Task: estimate the r2SCAN+rVV10 result for an Au_Mn center in KMnCO3F (P-6c2) (1 in every 6 substituted) (remark: not the ground state).
Answer: calculated energy separation between the highest filled and lowest empty states 0.108 eV

Task: estimate the HSE06 hybrid DFT result for a neutral Sn_Te center (next to 6 Sn) in Sn4Ge2S3Te3 (Pm) (cell size N_atoms = 24).
Answer: calculated energy separation between the highest filled and lowest empty states 0.000 eV

Task: estimate the HSE06 hybrid DFT result for an Ir_Cu center in stannite Cu2HgSiTe4 (I-42m) (1 in every 8 substituted).
Answer: calculated energy separation between the highest filled and lowest empty states 0.000 eV

Task: estimate the HSE06 hybrid DFT result for a Ge_In center (site 1 of 2) in CsInBr3 (R-3) (1 in every 6 substituted).
Answer: calculated energy separation between the highest filled and lowest empty states 0.000 eV and largest local magnetic moment (spin contribution) 0.158 Bohr magnetons